Calculated properties

Calculations on orthorhombic potassium lithium selenide (KLiSe₃) [#36] with DFT (PBE) yield a total magnetic moment per atom of 0.00 μB per atom.

Calculations on monoclinic Sb₂O₂(SO₄) [#15] with r²SCAN+D4 yield a D_calc of 4.50 g/cm³ and an energy relative to competing phases of 19 meV/atom. In the lab, Sb2O2(SO4) (phase not stated) shows a density of 4.89 g/cm³ (listed as specific gravity).